{"compound": "Al₂NP(112̄0) surface", "space_group": "P3m1", "system": "8.7 Å slab", "method": "revPBE", "conduction band minimum below the vacuum level [eV]": 3.8}
{"compound": "InBP₂", "system": "(112̄0) surface slab, with a thickness of about 7 Å, orientation given in the ordered crystal's own axes", "method": "GGA-PBE", "conduction band minimum below the vacuum level [eV]": 4.2}
{"compound": "alpha-cristobalite-like carbon dioxide(001) surface", "space_group": "P4₁2₁2", "system": "12.7 Å slab", "method": "B3LYP", "conduction band minimum below the vacuum level [eV]": 2.8}
{"compound": "GaAlNP(112̄0) surface", "space_group": "P3m1", "system": "8.9 Å slab", "method": "rSCAN", "conduction band minimum below the vacuum level [eV]": 4.6}
{"compound": "Na6SbBi", "space_group": "P-6m2", "system": "(11-20) surface, 5.4 Å film", "method": "HSE", "conduction band minimum below the vacuum level [eV]": 2.3}
{"compound": "ordered In₀.₂Ga₀.₄Al₀.₄Sb(112̄0) surface", "space_group": "R3m", "system": "4.5 Å slab", "method": "LDA", "conduction band minimum below the vacuum level [eV]": 4.0}
{"compound": "Al₃PAs₂(112̄0) surface", "space_group": "P3m1", "system": "5.9 Å slab", "method": "r²SCAN", "conduction band minimum below the vacuum level [eV]": 5.1}
{"compound": "GeS₂ (germanium disulphide)", "space_group": "P4₂/nmc", "system": "ultrathin sheet, 4 layers thick", "method": "PBE+D2", "conduction band minimum below the vacuum level [eV]": 4.5}
{"compound": "ordered Sn₀.₅Ge₀.₅Bi₂Te₄", "space_group": "C2/m", "system": "ultrathin sheet, 2 layers thick", "method": "rev-vdW-DF2", "conduction band minimum below the vacuum level [eV]": 4.5}
{"compound": "SnMgO₂", "system": "ultrathin sheet", "method": "HSE", "remark": "doubtful", "conduction band minimum below the vacuum level [eV]": 2.9}
{"compound": "Sc₂InN₃(010) surface", "space_group": "Immm", "system": "9.2 Å slab", "method": "HSE", "conduction band minimum below the vacuum level [eV]": 2.2}
{"compound": "B2 caesium chloride(110) surface", "system": "5.7 Å slab", "method": "PBE+D3(BJ)", "conduction band minimum below the vacuum level [eV]": 1.0}